| Compound | Space group | System | Method | Remark | Result |
|---|---|---|---|---|---|
| rhodium aluminide | #221 | substitutional molybdenum impurity at the aluminum site (Mo$_{Al}$) | optB86b-vdW on r²SCAN geometries | not checked against measurements | dissolution energy of Mo with elemental bulk Mo and Al as reference states 3.60 eV |
| the reaction SiH2I2* → SiHI2* + H* on Si-terminated TaSi2(10-12) precovered with 9.2 Cl per nm² | - | 1.53 nm² cell | harmonic transition-state theory on RPBE//rev-vdW-DF2 | the layer has a lower arrangement that the search missed; the surface itself rearranges; counts from the reactant's rearranged layer; the top may be too high, as its layer is in a higher form than the reactant's; may include a further rebuilding of the surface; the layer is metastable | log10(s$_{r}$) at 300 °C, with s$_{r}$ the reactive sticking coefficient without blocking by the layer -32.4 |
| non-crystalline In–Ga–Zn oxide with [In]:[Ga]:[Zn] = 2:1:1 | - | O atom (neighbours Ga at 1.97 Å (which has 4 O), Ga at 1.99 Å (4 O), Zn at 2.11 Å (4 O), In at 2.30 Å (6 O); 2.21 Å from the defect) at an O vacancy (charge +2; the missing O was bonded to 1 In, 1 Ga and 1 Zn; nearest metals Ga at 2.1 Å, Zn at 2.1 Å, In at 2.3 Å, In at 3.7 Å and In at 3.8 Å), 1 eV broadening, energy scale calibrated to ZnO's measured peak | r²SCAN with half a core hole | such values missed their lab check; a learned potential made the glass | onset energy of the oxygen K-edge NEXAFS spectrum at the 0.25 Mb level 531.98 eV; intensity-weighted mean energy of the O K-edge absorption (528–548 eV) 538.66 eV; 1st peak energy in O K-XANES (of 3 peaks) 534.5 eV; absorption peak position E$_{peak}$ at the O K edge (peak 2 of 3) 538.1 eV; energy position of peak 3 of 3 in the O K-edge absorption spectrum 543.4 eV |
| gaseous SbMe3 | - | name: trimethylantimony | binary-encounter-Bethe (BEB) theory on G0W0 levels//ωB97X-D3(BJ) | not checked against measurements | total electron-impact ionization cross section at 10 eV 0.401 Å²; total electron-impact ionization cross section at 12 eV 1.30 Å²; total electron-impact ionization cross section at 15 eV 3.03 Å²; total electron-impact ionization cross section at 20 eV 6.71 Å²; total electron-impact ionization cross section at 30 eV 11.5 Å²; total electron-impact ionization cross section at 50 eV 14.7 Å² |
| trimolybdenum silicide | #223 | free-standing [100] nanowire (d = 0.96 nm), 24 atoms per repeat, as Mo18Si6 | PBEsol on rescaled r²SCAN geometries | not checked against measurements | excess energy with respect to bulk at 0 K 1.219 eV atom⁻¹; effective surface energy γ$_{eff}$ at 0 K (excess energy per nominal area) 3.23 J m-2 |
| Hf(NH)F4(ads) → Hf(NH)F3(ads) + F(ads) on HfN(100) with mixed Hf/N termination | - | - | harmonic transition-state theory on rev-vdW-DF2 | this method missed its lab check on barriers | log10 k$_{fwd}$ (s⁻¹) at 200 °C -0.5; log10 k$_{fwd}$ (s⁻¹) at 300 °C 1.9; log10 k$_{fwd}$ (s⁻¹) at 400 °C 3.5; log10 of the site-normalized backward rate constant in s⁻¹ at unit coverages, 300 °C 5.9 |
| reaction Al(CH3CH(CH2)CH3)2(hfac)* → Al(CH3CH(CH2)CH3)(hfac)* + CH3CH(CH2)CH3* on Al/Cu-terminated η2-CuAl(001) (axes b < c < a) | - | hfac: hexafluoroacetylacetonate | harmonic transition-state theory on r²SCAN+rVV10//rev-vdW-DF2 | the same calculation in rev-vdW-DF2 missed its lab check on barriers; an earlier saddle may be higher | log10 k$_{fwd}$ (s⁻¹) at 200 °C 10.9; log10 k$_{fwd}$ (s⁻¹) at 300 °C 11.2; log10 k$_{fwd}$ (s⁻¹) at 400 °C 11.4; log10 of the site-normalized backward rate constant in s⁻¹ at unit coverages, 300 °C 3.8; log10 of the reactive uptake coefficient per gas-surface collision at T = 300 °C 0.0 |
| hydroxylated α-Al$_{2}$O$_{3}$(0001) surface with 15.3 bridging OH groups per nm² | - | band of the bend of OH bonded to two Al (the 5th highest in wavenumber of 7 such; 2 modes per cell) at the reacting site before the step O-H* + (O)2MoF4* → (O)3MoF3* + HF (earlier: MoF6 binds at O-H and loses F as HF, then the grafted group loses F as HF to another O-H), 1.4 nm² cell | r²SCAN+rVV10 | not checked against measurements; less sure, as it couples to atoms that were held | IR intensity per cell from the dynamic dipole normal to the surface 27 km/mol |
| monoclinic HfO2 | P21/c | N on O's site next to Sn on Hf's site, charge +2, spin 1/2, on the O site with 3 Hf at a mean 2.08 Å, about C1 symmetry, nucleus: Hf with 6 O at 2.05 to 2.23 Å and 1 N at 2.24 Å, 2.24 Å from the atom with the most spin | HSE06 hybrid DFT | - | Voronoi spin population of the atom -0.005 electrons; PAW-sphere p spin population of the atom -0.001 electrons; N$_{d}$↑ − N$_{d}$↓ in the atom's PAW sphere -0.006 electrons |
| antipolar orthorhombic (Pbca) ZrO2 with Si on 3.12% of the cation sites and Sn on 3.12% of the cation sites | - | stress-free, one quasi-random Zr30SiSnO64 cell | DFT (PBEsol) | not checked against measurements | energy referenced to the polar Pca21 structure 4.4 meV per formula unit |
| α-quartz GeO2 | P3121 | Mg on Ge's site, net spin 4 μB at charge +2 and 3 μB at charge +1, in a metastable form at charge +1 | HISS | it has rearranged away from the named sites; the same atoms are lower as another defect; the spin is unsure; such values missed their lab check | energy released on relaxing charge state +2 from the equilibrium geometry of charge state +1 to its own 1.30 eV; S (q = +2, from the q = +1 geometry) 40; effective mode energy in charge state +2, one-dimensional +2/+1 configuration coordinate 28 meV; energy released on relaxing charge state +1 from the equilibrium geometry of charge state +2 to its own 1.42 eV; S (q = +1, from the q = +2 geometry) 37; effective mode energy in charge state +1, one-dimensional +2/+1 configuration coordinate 33 meV |
| aluminum antimonide | #216 | primary Al recoil, bonded to 4 Sb, 144-atom cell at 0 K, kicked about 3° off [111], 3° from pointing at a bonded neighbour, on a line that passes 0.1 Å from the Sb atom 2.7 Å ahead, one trajectory after a recoil of 13.1 eV | RPBE on r²SCAN geometries | not checked against measurements | trajectory's peak potential energy above that of the defect-free crystal 11.16 eV |